Simulation summary

GGA-PBEsol gives MoSiC2 (#160) a volume of 11 Å³/atom.
GGA-PBE predicts that Ag2AuSn (#225) (on the lattice of Ag2NiSn) has a density of states within about 0.2 eV of the Fermi level of 0.233 states/eV per atom and a mean Fermi velocity of 11.84 10⁵ m/s.
GGA-PBEsol gives ScCu2InO4 (C2/m) (-3% biaxial strain in the (010) plane) a volume of 13 Å³/atom.
rigid-ion Morse (force field) predicts that ordered Sr0.5Ca0.5TiO3 (#65) has a volume of 12 Å³/atom.
GGA-PBEsol gives ordered Ge2.5Si0.5N4 (#82) (remark: doubtful) a hole mass (harmonic mean over directions) of 1.433 m_e.
Stillinger-Weber (force field) predicts that ordered ZnS0.5Se0.5 (#115) (+1.5% biaxial strain in the (100) plane) has a volume of 22 Å³/atom.
GGA-PBEsol predicts that SrAl2TiO6 (#155) has a hole mass (harmonic mean over directions) of 1.361 m_e.
r²SCAN predicts that CdMnTe2 (#122) (remark: not the ground state; doubtful: it includes the strain energy of another functional's geometry) has an energy relative to the Pmn21 structure of -6.05 meV/atom.